{"compound": "Hf2S3Se", "space_group": "Pm", "method": "r2SCAN+D3(BJ)", "volume [Å³ per atom]": 23}
{"compound": "MgLaY", "space_group": "I4mm", "method": "DFT-HSE06", "volume [Å³ per atom]": 32}
{"compound": "Mg2Pd3Ga", "space_group": "P-3m1", "method": "PBEsol+SOC", "volume [Å³ per atom]": 15}
{"compound": "AgAl3As2Se2", "space_group": "P-4m2", "method": "rMS-RPBEl", "volume [Å³ per atom]": 24}
{"compound": "CdLa3O", "space_group": "Pm-3m", "method": "DFT-HSE06", "volume [Å³ per atom]": 26}
{"compound": "Ba2CoAuN", "space_group": "P4/mmm", "system": "at 4.5 GPa", "method": "r2SCAN+rVV10", "volume [Å³ per atom]": 22}
{"compound": "Sr2LaAgF8", "space_group": "I4/mmm", "method": "r2SCAN+D3(BJ)-ATM", "volume [Å³ per atom]": 16}
{"compound": "Hf3Fe2Ni", "space_group": "P4/mmm", "system": "+2% uniaxial strain along [100]", "method": "MACE-MPA-0 (machine-learned potential)", "volume [Å³ per atom]": 16}
{"compound": "CsScCdF6", "space_group": "P312", "method": "DFT (LDA)", "volume [Å³ per atom]": 19}
{"compound": "SbS2", "space_group": "C2/m", "method": "PET-MAD-S 1.6+D3(BJ) (machine-learned potential)", "volume [Å³ per atom]": 23}
{"compound": "RbTaOI4", "space_group": "C2", "method": "r2SCAN+D3(BJ)", "volume [Å³ per atom]": 34}
{"compound": "ScIn2N3", "space_group": "Immm", "method": "DFT-r2SCAN", "volume [Å³ per atom]": 12}
{"compound": "Mg2CdZnSe4", "space_group": "Cm", "method": "vdW-DF-C09", "volume [Å³ per atom]": 26}
{"compound": "CaO2", "space_group": "Immm", "method": "vdW-DF3-opt1", "volume [Å³ per atom]": 13}
{"compound": "NaCaHgSb", "space_group": "F-43m", "method": "r2SCAN+rVV10", "volume [Å³ per atom]": 27}
{"compound": "Ti3CoIr2Al6", "space_group": "Cmmm", "system": "at 20 GPa", "method": "PET-OMAD-S (machine-learned potential)", "volume [Å³ per atom]": 13}
{"compound": "TaNb3S8", "space_group": "R3m", "method": "HSE06+D3(BJ)", "volume [Å³ per atom]": 18}
{"compound": "Sr2PbSnO6", "space_group": "P21/c", "system": "at 12 GPa", "method": "MACE-MPA-0 (machine-learned potential)", "volume [Å³ per atom]": 13}
{"compound": "CsLuRuH6", "space_group": "F-43m", "method": "DFT-r2SCAN", "volume [Å³ per atom]": 12}
{"compound": "B3N2Sb", "space_group": "P-4m2", "method": "PET-MAD-S 1.6 (machine-learned potential)", "volume [Å³ per atom]": 10}
{"compound": "Mg2SnGeP4", "space_group": "I-4", "method": "rMS-RPBEl", "volume [Å³ per atom]": 24}
{"compound": "delafossite PdCoO2", "system": "+1.6% biaxial strain in the (10-10) plane", "method": "DFT-PBEsol", "volume [Å³ per atom]": 10}
{"compound": "Ba3MgZn2Cu6", "space_group": "C2/m", "method": "DFT-r2SCAN", "volume [Å³ per atom]": 23}
{"compound": "Fe6InPb5", "space_group": "Imm2", "method": "DFT-PBEsol", "volume [Å³ per atom]": 19}
{"compound": "V3WRu2", "space_group": "P4/mmm", "method": "DFT-r2SCAN", "volume [Å³ per atom]": 14}
{"compound": "MgGaAl", "space_group": "Imma", "method": "AM05", "volume [Å³ per atom]": 18}
{"compound": "Ba2HfS4", "space_group": "I4/mmm", "method": "DFT (LDA)", "volume [Å³ per atom]": 26}
{"compound": "InBiO2", "space_group": "P63/mmc", "method": "DFT (LDA)", "volume [Å³ per atom]": 16}
{"compound": "tetragonal Heusler Rh2CoSb", "method": "HISS", "volume [Å³ per atom]": 15}
{"compound": "KCoSe2", "space_group": "R3m", "method": "PET-OMat-S (machine-learned potential)", "volume [Å³ per atom]": 22}
{"compound": "InGa2AlAs4", "space_group": "Amm2", "method": "DFT-HSE06", "volume [Å³ per atom]": 24}
{"compound": "Rb2SrCd2S4", "space_group": "C2/m", "system": "-1% biaxial strain in the (001) plane", "method": "PET-OMAD-S (machine-learned potential)", "volume [Å³ per atom]": 27}